Simulation summary

Compound & Symmetry & Case & Functional & Remark & Result \\
\hline
HfPtAu & P4/mmm & 197Au Mössbauer spectrum & r2SCAN & - & quadrupolar splitting for Au -1.24 mm/s; main component V$_{zz}$ of the EFG tensor at Au -11.7 ×10²¹ V/m²; quadrupole asymmetry parameter for gold 0.00 \\
CsTi(C$_{2}$O$_{4}$)$_{2}$·5H$_{2}$O & P2$_{1}$/m & - & r²SCAN+U+rVV10 shifted to the HSE06 gap & - & threshold energy for direct absorption of 10 per micrometer 6.23 eV \\
Ag$_{2}$RhSe$_{6}$V$_{2}$ & P$\bar{1}$ & - & r2SCAN & - & electron effective mass m* 2.40 m_0 \\
Ca3HfPt4 & P4/mmm & - & r2SCAN & - & main component V$_{zz}$ of the EFG tensor at Hf 11.3 ×10²¹ V/m²; Hf quadrupolar coupling constant C$_{Q}$ (absolute value) 923 MHz; highest nuclear quadrupole resonance frequency of hafnium 198 MHz \\
MgPt$_{5}$Si & P4/mmm & - & r2SCAN & - & main component V$_{zz}$ of the EFG tensor at Si 0.70 ×10²¹ V/m² \\
Ni$_{2}$O$_{5}$S & C2/m & T = 300 K & r²SCAN+U & - & median speed of the phonons responsible for heat conduction along the easiest heat-flow direction 2.2 km/s; median relaxation time of heat-carrying phonons along the highest-κ direction 1.9 ps \\
CrO$_{6}$SeSr & C2 & - & r²SCAN + SOC & - & m$_{L}$(Cr) with the spin axis along [0.36 0.11 1] -0.029 μ_B; m$_{L}$(Cr) with the spin axis along [−0.09 1 −0.26] -0.027 μ_B \\
NiSiV & Pnma & - & r²SCAN + SOC & - & μ$_{orb}$ of V (spins ∥ b) -0.004 μ_B \\
AuIrNi$_{2}$ & P4/mmm & - & r²SCAN + SOC & - & magnetocrystalline anisotropy constant -6.26 MJ/m³; anisotropy energy E$_{ani}$ -0.69 meV per magnetic atom \\
Bi$_{2}$ErNa$_{3}$Se$_{6}$ & C2/m & - & HSE06 & 4f levels left out & calculated SOC-corrected band gap 1.74 eV; calculated direct gap E$_{g}$,dir with spin-orbit coupling included 2.02 eV \\
γ-HMnO$_{2}$ & P2$_{1}$/c & - & r²SCAN+U & - & Mn rms displacement from equilibrium along a, ⟨u_a²⟩^(1/2), at 298 K 0.065 angstrom; RMS atomic displacement (Mn, b axis, 298 K) 0.075 angstrom; r.m.s. amplitude of thermal vibration of Mn along the c-axis at T = 298 K 0.064 angstrom; O rms displacement from equilibrium along a, ⟨u_a²⟩^(1/2), at 298 K 0.073 angstrom; RMS atomic displacement (O, b axis, 298 K) 0.082 angstrom; r.m.s. amplitude of thermal vibration of O along the c-axis at T = 298 K 0.073 angstrom \\
O$_{4}$Sn$_{2}$Ti & P4$_{2}$/mbc & Ti self-interstitial & r²SCAN with HSE06 band edges & - & (4+/3+) thermodynamic transition level below the conduction band edge 0.55 eV \\
MnIrPd6 & Fm-3m & - & r²SCAN + SOC & - & Mn orbital magnetic moment (spin quantization axis along c) 0.015 μ_B; Ir orbital magnetic moment (spin quantization axis along c) 0.051 μ_B; orbital magnetic moment of manganese with spins along the a axis 0.016 μ_B; orbital magnetic moment of iridium with spins along the a axis 0.037 μ_B \\
Au$_{2}$PdSn & P4/mmm & - & r2SCAN & - & main component V$_{zz}$ of the EFG tensor at Au -12.2 ×10²¹ V/m²; quadrupole asymmetry parameter for gold 0.01; Au quadrupolar coupling constant C$_{Q}$ (absolute value) 161 MHz; highest nuclear quadrupole resonance frequency of gold 80.7 MHz \\
Ag$_{3}$AuZn$_{2}$ & C2/m & 197Au Mössbauer effect & r2SCAN & - & quadrupolar splitting for Au 0.80 mm/s; main component V$_{zz}$ of the EFG tensor at Au 7.38 ×10²¹ V/m²; quadrupole asymmetry parameter for gold 0.40 \\
Cl$_{5}$KNOOs & P2$_{1}$/m & - & r²SCAN+rVV10 & - & main component V$_{zz}$ of the EFG tensor at Os -27.6 ×10²¹ V/m²; quadrupole asymmetry parameter for osmium 0.01 \\
CoCuSb & P4/nmm & - & r²SCAN + SOC & - & Sb orbital magnetic moment (spin quantization axis along c) 0.001 μ_B; orbital magnetic moment of antimony with spins along the a axis 0.004 μ_B \\
rhombohedral perovskite AlLaO$_{3}$ & - & complex formed by a vacancy on the O sublattice and a N dopant on an O site & HSE06 & - & (3+/2+) thermodynamic transition level above the valence band edge 1.24 eV; (3+/2+) thermodynamic transition level below the conduction band edge 4.23 eV; (2+/+) thermodynamic transition level above the valence band edge 1.75 eV; (2+/+) thermodynamic transition level below the conduction band edge 3.71 eV; (+/0) thermodynamic transition level above the valence band edge 3.74 eV; (+/0) thermodynamic transition level below the conduction band edge 1.72 eV \\
BaGeB2S6 & P1 & - & r2SCAN & - & B rms displacement from equilibrium along a, ⟨u_a²⟩^(1/2), at 298 K 0.085 angstrom; RMS atomic displacement (B, b axis, 298 K) 0.090 angstrom; r.m.s. amplitude of thermal vibration of B along the c-axis at T = 298 K 0.090 angstrom; S rms displacement from equilibrium along a, ⟨u_a²⟩^(1/2), at 298 K 0.088 angstrom; RMS atomic displacement (S, b axis, 298 K) 0.092 angstrom; r.m.s. amplitude of thermal vibration of S along the c-axis at T = 298 K 0.089 angstrom \\
Ca3Ag2Au2 & Cmmm & 197Au Mössbauer spectrum & r2SCAN & - & quadrupolar splitting for Au 3.00 mm/s; main component V$_{zz}$ of the EFG tensor at Au 25.9 ×10²¹ V/m²; quadrupole asymmetry parameter for gold 0.77 \\
Mn$_{2}$NiPt$_{9}$ & P4/mmm & - & r2SCAN & - & main component V$_{zz}$ of the EFG tensor at Mn -0.11 ×10²¹ V/m²; Mn quadrupolar coupling constant C$_{Q}$ (absolute value) 0.849 MHz; highest nuclear quadrupole resonance frequency of manganese 0.255 MHz; main component V$_{zz}$ of the EFG tensor at Ni 5.65 ×10²¹ V/m²; quadrupole asymmetry parameter for nickel 0.00 \\
FeCl2 & C2/m & - & r²SCAN+U+rVV10 shifted to the HSE06 gap & - & threshold energy for direct absorption of 1 per micrometer 3.64 eV; calculated optical absorption onset relative to E$_{g}$ 0.62 eV; threshold energy for direct absorption of 10 per micrometer 5.23 eV; direct absorption coefficient at 589 nm 0.00 per μm; limiting efficiency of a 0.5-micrometre-thick solar cell based on the direct absorption spectrum 1.3 % \\
Al$_{2}$Ca$_{3}$O$_{6}$ & I4/mmm & La dopant on a Ca site, 4e site at (0, 0, 0.18), most favorable growth conditions for the defect & r²SCAN with HSE06 band edges & - & formation energy with the Fermi level at midgap -0.53 eV \\
B$_{2}$Co$_{5}$Hf & Immm & - & r²SCAN + SOC & - & Hf orbital magnetic moment (spin quantization axis along c) -0.016 μ_B; B orbital magnetic moment (spin quantization axis along c) -0.002 μ_B; orbital magnetic moment of hafnium with spins along the a axis -0.015 μ_B; orbital magnetic moment of boron with spins along the a axis -0.002 μ_B \\